When In on Zr's site in monoclinic ZrO2 (space group P21/c) (charge 0, spin 1/2, about C1 symmetry, nucleus: Zr with 7 O at 2.06 to 2.28 Å, 2.13 Å from the atom with the most spin) is calculated with r²SCAN on HSE06 geometries (remark: a lower, rearranged state exists; the isotropic part is numerically unsure by about 3 MHz; the isotropic part lacks core polarization; in a test radical the isotropic part was over 25% off the all-electron value), the a_iso(⁹¹Zr) is 8.74 MHz.